Relaxed structures from a DFT study of SiH2Cl adsorbed on Si-terminated Mo3Si(110) precovered with 3.7 PF3 per nm²

They can include metastable forms and reference structures, such as a clean host or a free molecule. Learned potentials proposed many of the starting structures, and made any amorphous part.

A slab (ClF15H2Mo48P5Si25), relaxed in rev-vdW-DF2 with the first 32 atoms held:
96
Lattice="11.9807 0 0 -3.9936 11.2955 0 0 0 22.5" pbc="T T F"
Si 5.99 0 6
Si 9.984 1.412 6
Si 1.997 2.824 6
Si 5.99 4.236 6
Si -1.997 5.648 6
Si 1.997 7.06 6
Si 5.99 8.472 6
Si -1.997 9.884 6
Mo 0.499 0.706 6.865
Mo 3.494 0.706 6.865
Mo -0.499 3.53 6.865
Mo 8.486 3.53 6.865
Mo 4.493 6.354 6.865
Mo 7.488 6.354 6.865
Mo 0.499 9.178 6.865
Mo 3.494 9.178 6.865
Mo 7.987 0.706 7.729
Mo 5.99 2.118 7.729
Mo 3.994 3.53 7.729
Mo 1.997 4.942 7.729
Mo 0 6.354 7.729
Mo -1.997 7.766 7.729
Mo 7.987 9.178 7.729
Mo 5.99 10.589 7.729
Mo 1.498 2.118 8.594
Mo 10.483 2.118 8.594
Mo 6.489 4.942 8.594
Mo 9.485 4.942 8.594
Mo 2.496 7.766 8.594
Mo 5.491 7.766 8.594
Mo -1.498 10.589 8.594
Mo 1.498 10.589 8.594
Si 3.987 1.407 9.441
Si 7.985 2.823 9.437
Si 0 4.237 9.438
Si 4.007 5.656 9.45
Si 7.992 7.055 9.434
Si 0.004 8.479 9.427
Si 3.989 9.871 9.434
Si 7.971 11.286 9.438
Mo 9.418 0.629 10.315
Mo 6.506 0.808 10.308
Mo 5.429 3.456 10.309
Mo 2.544 3.586 10.296
Mo 1.481 6.241 10.296
Mo -1.441 6.431 10.313
Mo -2.582 9.121 10.309
Mo 6.561 9.217 10.34
Mo 1.978 0.702 11.149
Mo 0 2.121 11.143
Mo 9.996 3.534 11.142
Mo 8.001 4.932 11.145
Mo 6.032 6.34 11.132
Mo 1.999 9.185 11.135
Mo 4.011 7.772 11.175
Mo -0.017 10.593 11.153
Mo -0.425 7.898 12.012
Mo 4.403 10.494 12.03
Mo 4.366 1.982 12.241
Mo 3.611 5.098 12.181
Mo 7.577 2.232 12.27
Mo 0.44 4.862 12.31
Mo 8.435 7.626 12.264
Mo 7.575 10.748 12.268
Si 9.936 1.368 12.642
Si 5.94 4.126 12.648
Si 1.882 7.012 12.63
Si 6.06 0.078 12.652
Si 2.027 2.921 12.654
Si -1.93 5.689 12.662
Si 6.079 8.584 12.712
Si -2.055 9.789 12.666
Si 4.556 6.758 13.779
H 3.693 5.186 13.959
P 4.062 1.692 14.6
P 7.819 2.332 14.644
P 8.435 7.334 14.64
P 7.619 11.118 14.637
P 0.48 5.015 14.687
H 5.667 6.388 14.694
F 2.794 0.863 15.055
F -0.079 1.293 15.14
Cl 3.339 7.853 15.149
F 9.067 3.115 15.206
F 8.157 5.878 15.206
F 0.1 6.366 15.407
F 5.097 0.872 15.48
F 7.966 1.028 15.514
F -0.469 4.062 15.507
F 1.795 4.731 15.511
F -2.271 7.661 15.504
F 6.352 10.822 15.525
F 3.895 2.91 15.582
F 6.744 3.063 15.551
F 7.385 8.069 15.575
F -3.296 10.41 15.567

A slab (ClF15H2Mo48P5Si25), relaxed in rev-vdW-DF2 with the first 32 atoms held:
96
Lattice="11.9807 0 0 -3.9936 11.2955 0 0 0 22.5" pbc="T T F"
Si 5.99 0 6
Si 9.984 1.412 6
Si 1.997 2.824 6
Si 5.99 4.236 6
Si -1.997 5.648 6
Si 1.997 7.06 6
Si 5.99 8.472 6
Si -1.997 9.884 6
Mo 0.499 0.706 6.865
Mo 3.494 0.706 6.865
Mo -0.499 3.53 6.865
Mo 8.486 3.53 6.865
Mo 4.493 6.354 6.865
Mo 7.488 6.354 6.865
Mo 0.499 9.178 6.865
Mo 3.494 9.178 6.865
Mo 7.987 0.706 7.729
Mo 5.99 2.118 7.729
Mo 3.994 3.53 7.729
Mo 1.997 4.942 7.729
Mo 0 6.354 7.729
Mo -1.997 7.766 7.729
Mo 7.987 9.178 7.729
Mo 5.99 10.589 7.729
Mo 1.498 2.118 8.594
Mo 10.483 2.118 8.594
Mo 6.489 4.942 8.594
Mo 9.485 4.942 8.594
Mo 2.496 7.766 8.594
Mo 5.491 7.766 8.594
Mo -1.498 10.589 8.594
Mo 1.498 10.589 8.594
Si 3.985 1.409 9.439
Si 7.985 2.826 9.445
Si 0.001 4.227 9.44
Si 3.995 5.655 9.449
Si 7.99 7.05 9.418
Si 0.003 8.47 9.447
Si 3.983 9.874 9.426
Si 7.974 11.279 9.437
Mo 9.414 0.638 10.318
Mo 6.504 0.81 10.306
Mo 5.423 3.463 10.308
Mo 2.541 3.594 10.295
Mo 1.457 6.269 10.31
Mo -1.403 6.402 10.305
Mo -2.538 9.092 10.316
Mo 6.539 9.254 10.327
Mo 1.975 0.687 11.145
Mo -0.01 2.09 11.145
Mo 6.016 6.347 11.106
Mo -0.006 10.596 11.148
Mo 9.995 3.526 11.153
Mo 8.011 4.937 11.153
Mo 3.987 7.771 11.15
Mo 1.99 9.19 11.152
Mo 8.425 7.645 12.017
Mo 4.4 10.493 12.026
Mo 3.612 5.12 12.231
Mo 4.383 1.99 12.251
Mo 7.596 2.239 12.259
Mo 0.412 4.793 12.255
Mo -0.429 7.911 12.263
Mo 7.549 10.681 12.32
Si 2.051 2.899 12.629
Si 5.942 4.133 12.632
Si 6.061 0.088 12.663
Si 9.957 1.341 12.673
Si -1.935 5.75 12.666
Si 1.892 6.98 12.65
Si 6.059 8.544 12.672
Si -2.059 9.842 12.671
Si 4.737 6.653 13.818
H 3.65 5.163 14.004
P 4.079 1.757 14.615
P 7.839 2.497 14.626
P 0.286 4.411 14.622
P -0.32 8.255 14.627
H 5.875 6.24 14.694
P 7.378 10.471 14.684
F 2.846 0.884 15.082
F -0.049 2.934 15.079
F 9.055 3.384 15.111
F 0.279 9.644 15.089
Cl 3.654 7.864 15.188
F 7.809 9.135 15.408
F 5.981 10.626 15.401
F 5.154 1.036 15.528
F 6.745 3.25 15.498
F -0.809 5.115 15.523
F -1.605 8.242 15.54
F 0.203 0.175 15.591
F 8.05 1.275 15.593
F 3.835 2.997 15.556
F 1.515 4.658 15.573
F 0.58 7.365 15.573

A slab (ClF15H2Mo48P5Si25), relaxed in rev-vdW-DF2 with the first 32 atoms held:
96
Lattice="11.9807 0 0 -3.9936 11.2955 0 0 0 22.5" pbc="T T F"
Si 5.99 0 6
Si 9.984 1.412 6
Si 1.997 2.824 6
Si 5.99 4.236 6
Si -1.997 5.648 6
Si 1.997 7.06 6
Si 5.99 8.472 6
Si -1.997 9.884 6
Mo 0.499 0.706 6.865
Mo 3.494 0.706 6.865
Mo -0.499 3.53 6.865
Mo 8.486 3.53 6.865
Mo 4.493 6.354 6.865
Mo 7.488 6.354 6.865
Mo 0.499 9.178 6.865
Mo 3.494 9.178 6.865
Mo 7.987 0.706 7.729
Mo 5.99 2.118 7.729
Mo 3.994 3.53 7.729
Mo 1.997 4.942 7.729
Mo 0 6.354 7.729
Mo -1.997 7.766 7.729
Mo 7.987 9.178 7.729
Mo 5.99 10.589 7.729
Mo 1.498 2.118 8.594
Mo 10.483 2.118 8.594
Mo 6.489 4.942 8.594
Mo 9.485 4.942 8.594
Mo 2.496 7.766 8.594
Mo 5.491 7.766 8.594
Mo -1.498 10.589 8.594
Mo 1.498 10.589 8.594
Si 3.995 1.415 9.429
Si 7.997 2.823 9.419
Si -0.001 4.237 9.444
Si 3.987 5.657 9.418
Si 7.989 7.058 9.432
Si -0.002 8.48 9.437
Si 3.995 9.878 9.453
Si 7.984 11.277 9.45
Mo 9.47 0.594 10.31
Mo 6.552 0.78 10.317
Mo 5.43 3.438 10.289
Mo 2.539 3.618 10.31
Mo 1.402 6.307 10.308
Mo -1.442 6.426 10.316
Mo -2.544 9.105 10.32
Mo 6.532 9.227 10.373
Mo 2.017 0.729 11.137
Mo 0.005 2.115 11.142
Mo 9.988 3.511 11.144
Mo 7.983 4.935 11.128
Mo 5.975 6.337 11.106
Mo 3.967 7.755 11.149
Mo 0.009 10.616 11.139
Mo 1.99 9.182 11.153
Mo 7.574 2.244 12.018
Mo 3.575 5.065 12.02
Mo 8.409 7.593 12.137
Mo -0.4 7.918 12.248
Mo 4.435 2.056 12.304
Mo 0.407 4.801 12.264
Mo 4.373 10.485 12.266
Mo 7.618 10.739 12.266
Si 5.948 4.185 12.63
Si -1.937 5.72 12.638
Si -2.031 9.821 12.633
Si 6.002 0.087 12.667
Si 9.9 1.325 12.661
Si 2.054 2.885 12.658
Si 1.938 6.948 12.669
Si 5.944 8.508 12.745
H 8.574 7.413 14.006
Si 7.065 7.591 14.541
P 0.113 4.48 14.611
P -0.264 8.306 14.609
P 4.084 10.4 14.632
P -3.919 11.252 14.563
P 4.538 2.3 14.665
F 1.112 1.125 14.829
F -0.662 3.163 15.015
F 0.079 9.78 15.063
F 2.9 9.488 15.157
Cl 6.59 5.716 15.317
F 5.928 2.334 15.417
F 3.928 3.577 15.369
F 7.778 0.393 15.488
F -0.777 5.445 15.504
F 0.823 7.593 15.517
F 10.94 0.477 15.56
F 3.845 1.212 15.574
F 1.314 4.362 15.624
F -1.495 8.075 15.57
F 5.171 9.797 15.618
F -3.246 10.236 15.579
H 7.328 8.392 15.752

A slab (ClF15H2Mo48P5Si25), relaxed in rev-vdW-DF2 with the first 32 atoms held:
96
Lattice="11.9807 0 0 -3.9936 11.2955 0 0 0 22.5" pbc="T T F"
Si 5.99 0 6
Si 9.984 1.412 6
Si 1.997 2.824 6
Si 5.99 4.236 6
Si -1.997 5.648 6
Si 1.997 7.06 6
Si 5.99 8.472 6
Si -1.997 9.884 6
Mo 0.499 0.706 6.865
Mo 3.494 0.706 6.865
Mo -0.499 3.53 6.865
Mo 8.486 3.53 6.865
Mo 4.493 6.354 6.865
Mo 7.488 6.354 6.865
Mo 0.499 9.178 6.865
Mo 3.494 9.178 6.865
Mo 7.987 0.706 7.729
Mo 5.99 2.118 7.729
Mo 3.994 3.53 7.729
Mo 1.997 4.942 7.729
Mo 0 6.354 7.729
Mo -1.997 7.766 7.729
Mo 7.987 9.178 7.729
Mo 5.99 10.589 7.729
Mo 1.498 2.118 8.594
Mo 10.483 2.118 8.594
Mo 6.489 4.942 8.594
Mo 9.485 4.942 8.594
Mo 2.496 7.766 8.594
Mo 5.491 7.766 8.594
Mo -1.498 10.589 8.594
Mo 1.498 10.589 8.594
Si 0.003 0.002 9.443
Si 3.988 1.408 9.437
Si 7.981 2.813 9.434
Si 0.016 4.257 9.44
Si 7.98 7.058 9.425
Si 0.014 8.475 9.431
Si 3.991 9.888 9.428
Si 3.992 5.655 9.452
Mo 9.436 0.628 10.309
Mo 6.502 0.809 10.319
Mo 5.432 3.456 10.316
Mo 2.561 3.596 10.313
Mo -1.472 6.449 10.289
Mo -2.552 9.103 10.313
Mo 6.586 9.231 10.305
Mo 1.45 6.273 10.39
Mo 1.993 0.703 11.149
Mo 0.021 2.139 11.146
Mo 9.992 3.533 11.129
Mo 7.973 4.921 11.12
Mo 6.001 6.355 11.146
Mo 4.034 7.794 11.132
Mo 2.001 9.194 11.14
Mo -0.006 10.582 11.146
Mo 4.413 10.465 12.026
Mo 4.381 1.952 12.24
Mo 0.373 4.816 12.206
Mo 3.631 5.067 12.246
Mo 8.376 7.614 12.241
Mo -0.444 7.886 12.157
Mo 7.608 2.232 12.276
Mo 7.589 10.73 12.261
Si 9.97 1.356 12.621
Si 5.961 4.124 12.645
Si -2 5.697 12.587
Si -2.058 9.786 12.649
Si 6.083 0.071 12.671
Si 2.061 2.939 12.656
Si 2.091 7.074 12.703
Si 6.051 8.596 12.666
H -0.703 7.912 14.005
Si 0.613 7.071 14.444
P 4.027 1.464 14.562
P 8.015 2.289 14.639
P 3.982 5.407 14.586
P 8.203 7.221 14.589
P 7.724 11.074 14.62
F 3.257 0.112 14.874
Cl 0.044 5.046 14.892
F 7.7 5.783 15.024
F 4.676 6.782 14.963
F 0.206 1.216 15.098
F 9.375 2.955 15.135
F 8.102 0.958 15.48
F 3.144 2.381 15.511
F 4.914 4.486 15.472
F 7.216 8.029 15.53
F -3.239 10.262 15.527
F 5.199 1.224 15.598
F 7.098 3.091 15.638
F -2.523 7.292 15.56
F 6.476 10.923 15.569
F 2.823 5.497 15.67
H 0.807 7.689 15.785

A slab (F15Mo48P5Si24), relaxed in rev-vdW-DF2 with the first 32 atoms held:
92
Lattice="11.9807 0 0 -3.9936 11.2955 0 0 0 22.5" pbc="T T F"
Si 5.99 0 6
Si 9.984 1.412 6
Si 1.997 2.824 6
Si 5.99 4.236 6
Si -1.997 5.648 6
Si 1.997 7.06 6
Si 5.99 8.472 6
Si -1.997 9.884 6
Mo 0.499 0.706 6.865
Mo 3.494 0.706 6.865
Mo -0.499 3.53 6.865
Mo 8.486 3.53 6.865
Mo 4.493 6.354 6.865
Mo 7.488 6.354 6.865
Mo 0.499 9.178 6.865
Mo 3.494 9.178 6.865
Mo 7.987 0.706 7.729
Mo 5.99 2.118 7.729
Mo 3.994 3.53 7.729
Mo 1.997 4.942 7.729
Mo 0 6.354 7.729
Mo -1.997 7.766 7.729
Mo 7.987 9.178 7.729
Mo 5.99 10.589 7.729
Mo 1.498 2.118 8.594
Mo 10.483 2.118 8.594
Mo 6.489 4.942 8.594
Mo 9.485 4.942 8.594
Mo 2.496 7.766 8.594
Mo 5.491 7.766 8.594
Mo -1.498 10.589 8.594
Mo 1.498 10.589 8.594
Si 3.988 1.414 9.437
Si 7.994 2.825 9.445
Si 0.004 4.231 9.437
Si 3.997 5.652 9.43
Si 7.986 7.049 9.428
Si -0.001 8.479 9.445
Si 3.983 9.879 9.428
Si 7.984 11.291 9.433
Mo 9.423 0.631 10.321
Mo 6.514 0.807 10.31
Mo 5.469 3.431 10.31
Mo 2.553 3.611 10.316
Mo 1.412 6.3 10.31
Mo -1.41 6.411 10.31
Mo -2.546 9.094 10.321
Mo 6.549 9.262 10.31
Mo 1.984 0.694 11.143
Mo -0.007 2.102 11.143
Mo 5.992 6.346 11.14
Mo 3.986 7.765 11.14
Mo 9.997 3.535 11.151
Mo 8.002 4.939 11.159
Mo 1.989 9.191 11.159
Mo 0 10.603 11.151
Mo 3.581 5.064 12.026
Mo 8.406 7.644 12.029
Mo 4.405 10.473 12.029
Mo 4.392 2.001 12.262
Mo 7.603 2.249 12.255
Mo 0.423 4.808 12.262
Mo -0.414 7.918 12.255
Mo 7.543 10.668 12.308
Si 2.031 2.872 12.639
Si 6.071 0.096 12.67
Si 9.964 1.338 12.67
Si 5.912 4.156 12.658
Si -1.933 5.755 12.67
Si 1.948 6.959 12.658
Si 6.03 8.527 12.652
Si -2.06 9.841 12.67
P 4.108 1.846 14.633
P 7.9 2.54 14.614
P 0.371 4.489 14.633
P -0.243 8.295 14.614
P 7.403 10.472 14.671
F 9.129 3.428 15.067
F 0.178 9.751 15.07
F 2.859 1.028 15.154
F 0.015 3.039 15.154
F 7.935 9.181 15.41
F 6.007 10.543 15.408
F 5.179 1.125 15.55
F 3.92 3.129 15.526
F 6.829 3.3 15.504
F 1.643 4.738 15.527
F 0.832 7.542 15.506
F 0.169 0.244 15.553
F 8.131 1.324 15.588
F -0.666 5.259 15.55
F -1.467 8.102 15.585
